First-principles data

tetragonal Cs$_2$WOCl$_5$ (space group I4mm) by PBEsol → energy of formation -1.67 eV per atom
SrNi2Cu3 (space group P6/mmm) by PET-OMat-S (machine-learned potential) → energy of formation -0.05 eV per atom
orthorhombic Mg$_5$Pt$_3$ (space group Cmmm) by r2SCAN+SOC (remark: doubtful: it includes the strain energy of another functional's geometry) → energy of formation -0.68 eV per atom
orthorhombic CsMgZn$_3$As$_3$ (space group Pmm2) by r²SCAN → energy of formation -0.52 eV per atom
tetragonal Tl$_2$CaGeS$_4$ (space group I$\bar{4}$2m) by LDA → energy of formation -0.89 eV per atom
Sr3Ga2As4 (space group C2/m) by PBEsol → energy of formation -0.83 eV per atom
monoclinic Zr$_3$TiP$_2$Se$_4$ (space group Pm) by r2SCAN+rVV10 (remark: doubtful: it includes the strain energy of another functional's geometry) → energy of formation -1.49 eV per atom
CuIn4 (space group Pm-3m) by PET-OMat-S (machine-learned potential) → energy of formation 0.11 eV per atom
tetragonal HfZr$_3$Ta$_4$N$_4$ (space group I4mm) by HSE06 → energy of formation -1.22 eV per atom
tetragonal Ti$_2$Ru$_3$Ga (space group P4/mmm) by rVV10 → energy of formation -0.63 eV per atom
orthorhombic MoS$_3$ (space group Imma) by PET-MAD-S 1.6 (machine-learned potential) → energy of formation -0.43 eV per atom [experiment: MoS3 (phase not stated): formation enthalpy = -61.2 kcal/mol, or -0.663 eV/atom (298 K)]
BaRh2Cd (space group R-3m) by LDA → energy of formation -0.13 eV per atom